{"formula": "Cd4SSe2Te", "sg": "Pmm2", "xc": "PBEsol", "E_f [eV/atom]": -0.5}
{"formula": "KCuO", "sg": "Cmcm", "xc": "SevenNet-l3i5 (machine-learned potential)", "bulk modulus K [GPa]": 27}